Calculated properties

We ran DFT (r2SCAN) on neutral Xe_i in Y6RhIn2 (space group P-62m, no. 189) (supercell size: 27 atoms, reference: pure elements) and found that its E_f is 4.22 eV.
We ran hybrid DFT (HSE06) on a neutral Pd-on-La antisite (6-fold site) in LaPd4B (space group P6/mmm) (36-atom cell, from the pure elements) (remark: doubtful: it includes the strain energy of another functional's geometry) and found that its E_f is 4.13 eV.
We ran DFT (PBEsol) on neutral V_S (next to 2 Sn and 1 Zr) in HfZrSn2S8 (space group C2/m, no. 12) (supercell size: 24 atoms, reference: pure elements) and found that its E_f is 1.29 eV.
When neutral V_Ta in Hf2TaS2Se4 (space group P3m1, no. 156) (supercell size: 36 atoms, reference: pure elements) is calculated with r²SCAN+rVV10 (remark: doubtful: it includes the strain energy of another functional's geometry), the E_f is 3.18 eV.
When neutral V_In in InAl3P3As (space group C2, no. 5) (supercell size: 48 atoms, reference: pure elements) is calculated with hybrid DFT (HSE06) (remark: doubtful: it includes the strain energy of another functional's geometry), the E_f is 3.85 eV.
We ran DFT (PBEsol) on neutral Nb_Sb in Nb5Ga2Sb (space group I4/mcm, no. 140) (supercell size: 32 atoms, reference: pure elements) and found that its E_f is 2.72 eV.
We ran N12 on a neutral Au vacancy in Mg4Au2Zn (space group R-3m) (28-atom cell, from the pure elements) and found that its E_f is 1.49 eV.
When neutral V_Sc (12-fold site) in Mg3Sc4Rh (space group P4/mmm, no. 123) (supercell size: 32 atoms, reference: pure elements) is calculated with MS0 (remark: doubtful: it includes the strain energy of another functional's geometry), the E_f is 1.38 eV.
When neutral V_Rb in RbK2Cu3As2 (space group R-3m, no. 166) (supercell size: 32 atoms, reference: pure elements) is calculated with MACE-MPA-0 (machine-learned potential), the E_f is 0.66 eV.
We ran hybrid DFT (HSE06) on neutral Vac_F in MnVP2O8F2 (space group P-1, no. 2) (supercell size: 28 atoms, reference: pure elements) (remark: doubtful: it includes the strain energy of another functional's geometry) and found that its E_f is 2.53 eV.
We ran DFT (PBEsol) on neutral V_P (site 2 of 2) in Al7P2As3Sb2 (space group R3m, no. 160) (supercell size: 56 atoms, reference: pure elements) and found that its E_f is 3.09 eV.
We ran DFT (r2SCAN) on neutral V_In in YInGeS4 (space group P2_1, no. 4) (supercell size: 28 atoms, reference: pure elements) (remark: doubtful: it includes the strain energy of another functional's geometry) and found that its E_f is 1.09 eV.